{"formula": "Li", "sg": "No. 229", "experiment": "C44 = 10.8 GPa (single crystal), Poisson's ratio = 0.359 (bcc)", "xc": "PBEsol+SOC", "elastic stiffness constant C44 [GPa]": 10.81, "Poisson's ratio (Voigt–Reuss–Hill average)": 0.356}
{"formula": "W3MoSe8", "sg": "No. 25", "xc": "GFN1-xTB (tight binding)", "electron effective mass [m_e]": 0.68}